DFT results

When ScSi on Si(110), with segregated S is calculated with r2SCAN, the interfacial energy per unit area (γ_int) is 0.43 J/m2.
We ran r²SCAN+rVV10 on rhombohedral Ga2O3(0001) covered by SiTe2(0001) and found that its shortest nearest-neighbor distance across the interface is 2.99 Å and its interface dipole Δ is -0.92 eV.
When AlN(0001) with an AuSn overlayer is calculated with r2SCAN, the interfacial energy per unit area (γ_int) is 1.74 J/m2.
When Ga2AsP(001) [zincblende (100)] covered by MnSe(100) is calculated with r²SCAN+rVV10, the work of separation is 1.17 J/m2, the shortest nearest-neighbor distance across the interface is 2.58 Å and the interface dipole Δ is -0.52 eV.